1. TeMoO₆ [P4/mbm]: PBE (remark: doubtful: the gap is so narrow that the bands may be crossed or inverted) computed direct band gap 0.135 eV
2. AlInN2 [R-3m]: PBE computed direct band gap 1.936 eV; vs lab value: Al0.5In0.5N (alloy, wurtzite, P63mc): optical gap 2.56 eV (film, sputtered on sapphire, degenerate n-type 10^20-10^21 cm-3, Burstein-Moss shifted)
3. ZnSnO2 [P4/nmm], at 8 GPa: rev-vdW-DF2 computed direct band gap 1.073 eV
4. HgMg₂Te₃ [P3m1]: mBJ computed direct band gap 1.220 eV
5. strontium zirconate (SrZrO₃) [P4mm]: PBE0@PBE computed direct band gap 6.324 eV
6. RbAgI₂ [P3̄m1]: HSE06+D3(BJ) computed direct band gap 3.499 eV
7. wurtzite ZnS [P63mc], -2.4% biaxial strain in the (11-20) plane: PBE computed direct band gap 2.160 eV; vs lab value: unstrained ZnS (2H, P63mc): band gap 3.91 eV (2 K, gap at Gamma)
8. BiSbTe3, sheet: RPBE computed direct band gap 1.099 eV
9. Li4Cl3Br [C2/m], -1.2% biaxial strain in the (010) plane: PBE0@PBE computed direct band gap 7.809 eV
10. ordered Cd₀.₅Zn₀.₅S₀.₇₅Se₀.₂₅ [P3m1]: PBEsol0 computed direct band gap 2.391 eV
11. ordered Ga₀.₅Al₀.₅As₀.₅Sb₀.₅ [Pmm2], uniaxial strain ε = -1.5% along [100]: PBE (remark: doubtful: the gap is so narrow that the bands may be crossed or inverted) computed direct band gap 0.303 eV
12. scandium aluminate (ScAlO₃) [R3c], uniaxial strain ε = -3.6% along [0001]: PBEsol computed direct band gap 4.678 eV
13. GaInBN3 [P3m1]: B3LYP computed direct band gap 2.253 eV
14. ZrSSe [P3m1]: HSE06@PBE computed direct band gap 2.274 eV
15. TiGeSi₂N₄O₂ [P1], uniaxial strain ε = +2.4% along [010]: GLLB-SC computed direct band gap 4.785 eV
16. Na5FBr4 [I4/mmm], on the lattice of Ag5FBr4: PBEsol computed direct band gap 3.509 eV